{"formula": "YbH2", "sg": "Pnma", "case": "+2% uniaxial strain along [100]", "xc": "rSCAN", "remark": "4f levels left out", "E(ε) − E(0) [meV atom⁻¹]": 1.043, "axial stress under uniaxial loading (tensile positive) [GPa]": 1.686}